Calculated properties

compound  system  theory  remark  result
Sr-doped antipolar orthorhombic Pbca Hf0.5Zr0.5O2 with 3.12% Sr on the cation sites and 1.56% charge-compensating O vacancies on the O sites  epitaxially strained to the (111) plane of the polar phase at -1% biaxial strain, in its own lowest-energy orientation, single Zr16Hf15SrO63 SQS  r2SCAN+rVV10  not checked against measurements  computed band gap (counting any defect levels) 4.49 eV
perovskite SrHfO3 with 1 La for Sr and 1 Li for Sr in 8 formula units  lowest arrangement found, stress-free, space group Pm  HSE06 on r2SCAN+rVV10 geometries  not checked against measurements  computed band gap 5.94 eV
non-polar orthorhombic (Pbcn) Hf0.5Zr0.5O2 with Ba on 6.25% of the cation sites and W on 6.25% of the cation sites  stress-free, one quasi-random Hf14Zr14Ba2W2O64 cell  HSE06 on r2SCAN+rVV10 geometries  not checked against measurements  computed band gap (counting any defect levels) 4.27 eV
planar-constrained hexagonal h-Zn0.67Mg0.33O doped with Hf on 4.17% of cation sites and charge-balanced by 4.17% cation vacancies  zero stress, one Zn28Mg16Hf2O48 special quasirandom structure (SQS)  DFT-PBEsol  the same calculation in HSE06 missed its lab check  computed band gap (counting any defect levels) 1.51 eV
polar orthorhombic (Pca21) Hf0.5Zr0.5O2 with Tb on 6.25% of the cation sites and compensating vacancies on 1.56% of the O sites  stress-free, one quasi-random Hf15Zr15Tb2O63 cell  DFT (LDA)  not checked against measurements; 4f levels left out  computed band gap (counting any defect levels) 3.33 eV
Hf0.5Zr0.5O2 in the tetragonal P42/nmc phase with Se at an anion-site fraction of 6.25%  zero stress, one Hf16Zr16O60Se4 special quasirandom structure (SQS)  DFT-r2SCAN  not checked against measurements; the tetragonal cell is distorted, and is tetragonal only on average  computed band gap (counting any defect levels) 2.22 eV
antipolar orthorhombic (Pbca) ZrO2 with Be on 3.12% of the cation sites and compensating vacancies on 1.56% of the O sites  clamped to the polar phase's (111) plane at 0% biaxial strain, in its own lowest orientation, one quasi-random Zr31BeO63 cell  DFT-PBEsol  not checked against measurements  computed band gap (counting any defect levels) 3.70 eV
(Be, Sn) co-doped layered hexagonal AlN with 4.17% Be and 4.17% Sn on the cation sites, layers held flat  zero stress, one Al44Be2Sn2N48 special quasirandom structure (SQS)  HSE06 on r2SCAN+rVV10 geometries  this method missed its lab check  computed band gap (counting any defect levels) 4.10 eV